Simulation summary

We ran r2SCAN on an O atom (bonded to 1 In and 2 Ga; 3.48 Å from the defect) at interstitial H (charge -1; as a hydroxyl; nearest metals Ga at 2.5 Å, Ga at 2.7 Å, In at 2.8 Å, Ga at 3.2 Å and Zn at 3.2 Å) in InGaZnO$_4$ with an amorphous structure (remark: not checked against measurements; a learned potential made the glass; it may ionize in a larger cell; metals trap two of the electrons, and in HSE06 such forms are almost never as stable as charge +1; includes a lasting rearrangement of the glass; without the cell's charged background, about 0.2 eV higher per unit of positive charge; with the core hole its sign may differ) and found that its initial-state ΔBE(O 1s) vs. the O mean in the defect-free film is 0.46 eV and its O 1s BE shift (initial state only, same atom, defective minus pristine) is -0.10 eV.